First-principles data

According to r2SCAN+rVV10, a Ta-for-Cr substitution (Ta$_{Cr}$) in FrCrN$_2$ in Fd$\bar{3}$m (1 in 8) has a density of electronic states g(E) within roughly 0.4 eV on either side of the Fermi level of 0.401 states/eV per atom.